According to RPBE, interstitial C at the asymmetric 61.9° grain boundary (1 -5 5)/(-7 -1 1) (Σ17) in bcc Mo (site ranked 41 of 64 from the most stable by a learned potential, 0.71 solute atoms per nm²) (remark: not checked against measurements; may depend on the cell's size) has an energy change on moving the solute from its most stable site in bulk Mo to this site (negative if bound) of -0.63 eV.